DFT results

* Nb6CN5 [P-31m]: HSE12 density of states within about 0.4 eV of the Fermi level 0.217 states/eV per atom
* HfGe [Fm-3m]: WC density of states within about 0.4 eV of the Fermi level 0.275 states/eV per atom
* CoNi3Ga4Ge4 [I-42m]: DFT (r2SCAN) density of states within about 0.4 eV of the Fermi level 0.459 states/eV per atom
* VCu2 [Cmcm]: HSEsol density of states within about 0.4 eV of the Fermi level 0.422 states/eV per atom, highest zone-centre vibration of the computed cell 310.1 cm⁻¹
* Mg2RhAl3 [R-3m]: DFT (PBEsol) density of states within about 0.4 eV of the Fermi level 0.346 states/eV per atom, shear modulus (Hill average) 63.30 GPa, Young's modulus (Hill average) 156.2 GPa, elastic constant C11 168.4 GPa, elastic constant C12 53.91 GPa, elastic constant C13 54.41 GPa
* CaLaTi4Ir6 [I4/mmm]: SCAN+rVV10 density of states within about 0.4 eV of the Fermi level 0.487 states/eV per atom, energy of mixing from CaTi2Ir3 and LaTi2Ir3 in the P4/mmm structure 6.785 meV/atom
* Ga5AlN4Sb2 [Pmm2]: DFT (PBEsol) density of states within about 0.4 eV of the Fermi level 0.143 states/eV per atom
* Mg4NbSO4 [I4/m]: DFT (r2SCAN) density of states within about 0.4 eV of the Fermi level 0.361 states/eV per atom, highest zone-centre vibration of the computed cell 583.8 cm⁻¹, energy of mixing from Mg4NbO5 and Mg4NbS5 in the I4/m structure 121.5 meV/atom